DFT results

a-(TiO<sub>2</sub>)<sub>0.726</sub>(Nb<sub>2</sub>O<sub>5</sub>)<sub>0.274</sub> by r²SCAN+rVV10 (remark: a learned potential made the glass) → Cahill-Pohl minimum thermal conductivity at 300 K 0.99 W/(m K), Cahill-Pohl minimum thermal conductivity at high temperature 1.1 W/(m K), longitudinal speed of sound 5.40 km/s, transverse speed of sound 2.84 km/s
a-Ge<sub>31</sub>Sb<sub>11</sub>Te<sub>58</sub> by r²SCAN+rVV10 (remark: a learned potential made the glass; its conductivities tend to be high) → Cahill-Pohl minimum thermal conductivity at 300 K 0.27 W/(m K), Cahill-Pohl minimum thermal conductivity at high temperature 0.28 W/(m K), longitudinal speed of sound 2.43 km/s, transverse speed of sound 1.31 km/s
a-Ge<sub>34</sub>Sb<sub>12</sub>Te<sub>54</sub> by r²SCAN+rVV10 (remark: a learned potential made the glass; its conductivities tend to be high) → Cahill-Pohl minimum thermal conductivity at 300 K 0.28 W/(m K), Cahill-Pohl minimum thermal conductivity at high temperature 0.28 W/(m K), longitudinal speed of sound 2.43 km/s, transverse speed of sound 1.33 km/s
a-(Al<sub>2</sub>O<sub>3</sub>)<sub>0.488</sub>(SiO<sub>2</sub>)<sub>0.374</sub>(Ta<sub>2</sub>O<sub>5</sub>)<sub>0.138</sub> by r²SCAN+rVV10 (remark: a learned potential made the glass) → Cahill-Pohl minimum thermal conductivity at 300 K 1.1 W/(m K), Cahill-Pohl minimum thermal conductivity at high temperature 1.3 W/(m K), longitudinal speed of sound 5.88 km/s, transverse speed of sound 3.34 km/s
amorphous La72Sr28 oxide by r²SCAN+rVV10 (remark: a learned potential made the glass) → Cahill-Pohl minimum thermal conductivity at 300 K 0.64 W/(m K), Cahill-Pohl minimum thermal conductivity at high temperature 0.68 W/(m K), longitudinal speed of sound 4.17 km/s, transverse speed of sound 2.12 km/s
a-(ZnO)<sub>0.548</sub>(Ga<sub>2</sub>O<sub>3</sub>)<sub>0.19</sub>(SnO<sub>2</sub>)<sub>0.262</sub> by r²SCAN+rVV10 (remark: a learned potential made the glass) → Cahill-Pohl minimum thermal conductivity at 300 K 0.98 W/(m K), Cahill-Pohl minimum thermal conductivity at high temperature 1.1 W/(m K), longitudinal speed of sound 5.19 km/s, transverse speed of sound 2.64 km/s
a-(In<sub>2</sub>O<sub>3</sub>)<sub>0.439</sub>(GeO<sub>2</sub>)<sub>0.36</sub>(ZrO<sub>2</sub>)<sub>0.201</sub> by r²SCAN+rVV10 (remark: a learned potential made the glass) → Cahill-Pohl minimum thermal conductivity at 300 K 0.90 W/(m K), Cahill-Pohl minimum thermal conductivity at high temperature 1.0 W/(m K), longitudinal speed of sound 4.89 km/s, transverse speed of sound 2.50 km/s
a-(Ta<sub>2</sub>O<sub>5</sub>)<sub>0.398</sub>(TiO<sub>2</sub>)<sub>0.438</sub>(Al<sub>2</sub>O<sub>3</sub>)<sub>0.125</sub>(Nb<sub>2</sub>O<sub>5</sub>)<sub>0.039</sub> by r²SCAN+rVV10 (remark: a learned potential made the glass) → Cahill-Pohl minimum thermal conductivity at 300 K 0.90 W/(m K), Cahill-Pohl minimum thermal conductivity at high temperature 1.0 W/(m K), longitudinal speed of sound 4.74 km/s, transverse speed of sound 2.56 km/s
amorphous Ta52Ba19Ti17W12 oxide by r²SCAN+rVV10 (remark: a learned potential made the glass) → Cahill-Pohl minimum thermal conductivity at 300 K 0.68 W/(m K), Cahill-Pohl minimum thermal conductivity at high temperature 0.72 W/(m K), longitudinal speed of sound 3.79 km/s, transverse speed of sound 2.05 km/s
a-SiO<sub>1.556</sub>N<sub>0.296</sub> by r²SCAN+rVV10 (remark: a learned potential made the glass; the cells have voids) → Cahill-Pohl minimum thermal conductivity at 300 K 1.2 W/(m K), Cahill-Pohl minimum thermal conductivity at high temperature 1.4 W/(m K), longitudinal speed of sound 6.77 km/s, transverse speed of sound 4.01 km/s
a-Si<sub>92</sub>H<sub>8</sub> (mass density 2.391 g cm⁻³) by r²SCAN+rVV10 (remark: a learned potential made the glass) → Cahill-Pohl minimum thermal conductivity at 300 K 1.1 W/(m K), Cahill-Pohl minimum thermal conductivity at high temperature 1.3 W/(m K), longitudinal speed of sound 7.76 km/s, transverse speed of sound 4.36 km/s
amorphous Ge40Zr40Hf20 oxide by r²SCAN+rVV10 (remark: a learned potential made the glass) → Cahill-Pohl minimum thermal conductivity at 300 K 0.96 W/(m K), Cahill-Pohl minimum thermal conductivity at high temperature 1.1 W/(m K), longitudinal speed of sound 5.15 km/s, transverse speed of sound 2.76 km/s
a-(CaO)<sub>0.529</sub>(B<sub>2</sub>O<sub>3</sub>)<sub>0.257</sub>(Al<sub>2</sub>O<sub>3</sub>)<sub>0.213</sub> by r²SCAN+rVV10 (remark: a learned potential made the glass) → Cahill-Pohl minimum thermal conductivity at 300 K 1.1 W/(m K), Cahill-Pohl minimum thermal conductivity at high temperature 1.2 W/(m K), longitudinal speed of sound 5.75 km/s, transverse speed of sound 3.12 km/s
a-Sb<sub>16</sub>Te<sub>34</sub>Se<sub>50</sub> by r²SCAN+rVV10 (remark: a learned potential made the glass; its conductivities tend to be high) → Cahill-Pohl minimum thermal conductivity at 300 K 0.24 W/(m K), Cahill-Pohl minimum thermal conductivity at high temperature 0.24 W/(m K), longitudinal speed of sound 2.15 km/s, transverse speed of sound 1.11 km/s
amorphous Sn60In26Ga14 oxide by r²SCAN+rVV10 (remark: a learned potential made the glass) → Cahill-Pohl minimum thermal conductivity at 300 K 0.95 W/(m K), Cahill-Pohl minimum thermal conductivity at high temperature 1.1 W/(m K), longitudinal speed of sound 5.20 km/s, transverse speed of sound 2.61 km/s
a-(SnO<sub>2</sub>)<sub>0.83</sub>(In<sub>2</sub>O<sub>3</sub>)<sub>0.117</sub>(Ga<sub>2</sub>O<sub>3</sub>)<sub>0.053</sub> by r²SCAN+rVV10 (remark: a learned potential made the glass) → Cahill-Pohl minimum thermal conductivity at 300 K 0.97 W/(m K), Cahill-Pohl minimum thermal conductivity at high temperature 1.1 W/(m K), longitudinal speed of sound 5.31 km/s, transverse speed of sound 2.71 km/s